First-principles data

GdYCBr2 [P3m1] was studied in r2SCAN+rVV10, where its electron effective mass equals 0.46 m0.

Within r2SCAN+rVV10 shifted to the HSE06 gap, Tl2CuNbS4 [Fddd] is found to have a long-wavelength refractive index of 2.65, a high-frequency dielectric constant of 7.02, an index of refraction n for 589 nm light of 2.90, a long-wavelength birefringence of 0.176, an optical birefringence at 589 nm of 0.231 and a photon energy hν at the 1 per micron onset of direct absorption of 2.92 eV.